First-principles data

| crystal | system | theory | remark | result |
|---|---|---|---|---|
| amorphous GaZnO_x (Ga/Zn = 1/5) | 60 Zn atoms, sample 6, generated by quenching, no defect introduced | LAK on r2SCAN geometries | such values missed their lab check; a learned potential made the glass | all-site mean magnitude of C_Q (eQV_zz/h) for ⁶⁷Zn 21.5 MHz; magnitude of the ⁶⁷Zn quadrupole coupling constant C_Q averaged over the 55 atoms with 4 O nearest neighbors 21.8 MHz; magnitude of the ⁶⁷Zn quadrupole coupling constant C_Q averaged over the 5 atoms with 5 O nearest neighbors 19.1 MHz |
| amorphous mixed oxide of indium, gallium and zinc in the atomic proportions 1:3:2 | free of defects | LAK on r2SCAN geometries | such values missed their lab check; a learned potential made the glass | mean size of the quadrupole coupling C_Q of ⁶⁷Zn, highest of 8 quenched samples 24.1 MHz; 1σ dispersion of the mean absolute C_Q(⁶⁷Zn) over 8 quenched samples 1.2 MHz; mean size of the quadrupole coupling C_Q of ⁷¹Ga, mean over 8 quenched samples 16.1 MHz; mean size of the quadrupole coupling C_Q of ⁷¹Ga, lowest of 8 quenched samples 14.4 MHz; mean size of the quadrupole coupling C_Q of ⁷¹Ga, highest of 8 quenched samples 18.0 MHz; 1σ spread of the average magnitude of the ⁷¹Ga nuclear quadrupole coupling constant (C_Q) over 8 quenched structures 1.1 MHz |
| amorphous In-Zn oxide (In:Zn = 5:1) | 12 Zn atoms, defect-free, quenched sample 7 | LAK on r2SCAN geometries | such values missed their lab check; a learned potential made the glass | all-site mean magnitude of C_Q (eQV_zz/h) for ⁶⁷Zn 21.7 MHz; magnitude of the ⁶⁷Zn quadrupole coupling constant C_Q averaged over the 8 atoms with 4 O nearest neighbors 22.1 MHz; magnitude of the ⁶⁷Zn quadrupole coupling constant C_Q averaged over the 4 atoms with 5 O nearest neighbors 20.8 MHz |
| amorphous mixed oxide of indium, gallium and zinc in the atomic proportions 3:2:1 | 12 Zn atoms, sample 6, generated by quenching, no defect introduced | LAK on r2SCAN geometries | such values missed their lab check; a learned potential made the glass | all-site mean magnitude of C_Q (eQV_zz/h) for ⁶⁷Zn 21.1 MHz; magnitude of the ⁶⁷Zn quadrupole coupling constant C_Q averaged over the 7 atoms with 4 O nearest neighbors 20.3 MHz; magnitude of the ⁶⁷Zn quadrupole coupling constant C_Q averaged over the 5 atoms with 5 O nearest neighbors 22.3 MHz |
| amorphous In-Ga-Zn oxide (In:Ga:Zn = 5:1:6) | defect-free | LAK on r2SCAN geometries | such values missed their lab check; a learned potential made the glass | mean size of the quadrupole coupling C_Q of ⁶⁷Zn, highest of 7 quenched samples 22.2 MHz; 1σ dispersion of the mean absolute C_Q(⁶⁷Zn) over 7 quenched samples 0.6 MHz; mean size of the quadrupole coupling C_Q of ⁷¹Ga, mean over 7 quenched samples 16.5 MHz; mean size of the quadrupole coupling C_Q of ⁷¹Ga, lowest of 7 quenched samples 12.6 MHz; mean size of the quadrupole coupling C_Q of ⁷¹Ga, highest of 7 quenched samples 18.6 MHz; 1σ spread of the average magnitude of the ⁷¹Ga nuclear quadrupole coupling constant (C_Q) over 7 quenched structures 2.1 MHz |